- calcium cobalt nickel germanide (CaCoNiGe$_{2}$) (No. 119), (100) slab, slab thickness = 7.9 Å: MVS magnetic moment per atom 0.23 μB per atom
- Sc4Pt2PdAg (R-3m), neutral Ag vacancy, 32-atom cell: r2SCAN average outward relaxation of the first-neighbor shell around the defect -0.072 Å, maximum displacement of a host atom from its unrelaxed position 0.079 Å
- gold indium bismuth antimonide (Au$_{6}$In$_{2}$BiSb$_{3}$) (No. 6): GAM (remark: doubtful: it includes the strain energy of another functional's geometry) heat of formation 0.10 eV/atom
- HgRb$_{2}$GeSe$_{4}$ (No. 121), (001) slab, slab thickness = 17.3 Å: LDA (remark: doubtful: it includes the strain energy of another functional's geometry) surface formation energy 0.70 J m-2
- K2PdHg2Cl8 (C2/m): revPBE0 computed band gap E$_{g}$ 4.26 eV
- Y$_{2}$GeCl$_{2}$ (No. 164), freestanding sheet, number of layers: 2: r2SCAN+rVV10 energy of cleavage 0.22 J m-2
- intermetallic Ba$_{2}$MgGa$_{4}$Al$_{3}$ (No. 115), $\mathrm{Mg_{Ba}}^{0}$, 30 atoms/cell: SOGGA D(E) averaged from about 0.4 eV below to about 0.4 eV above E$_{F}$ 0.343 states/eV per atom
- potassium lithium bismuth oxide (KLi$_{6}$BiO$_{6}$) (No. 166): HSE06 computed E$_{LUMO}$ − E$_{HOMO}$ 3.203 eV